{"compound": "dizirconium carbide", "space_group": "P-3m1", "system": "using the Nb2C cell parameters", "method": "DFT (PBEsol)", "density of states within about 0.2 eV of the Fermi energy [states/eV per atom]": 0.722, "mean magnitude of the group velocity on the Fermi surface [10⁵ m/s]": 3.458}